low-cristobalite SiO$_2$(101) (single-silanol coverage: 4.9 nm⁻²), band of the antisymmetric Hf-Cl stretch of Cl bonded to Hf (mixed with the skeletal bend at Hf bonded to two Cl and three O; 2 modes per cell) at the reacting site after the step O-HfCl3* + iPrOH → O-HfCl2(OiPr)* + HCl (earlier: HfCl4 binds at O-H and loses Cl as HCl), 1.6 nm² cell by r²SCAN+rVV10 (remark: such values missed their lab check in r2SCAN+rVV10; the product may have lower forms; less sure, as it couples to atoms that were held) => intensity-weighted band centre (harmonic) 345 cm-1, harmonic frequency with H replaced by D 335 cm-1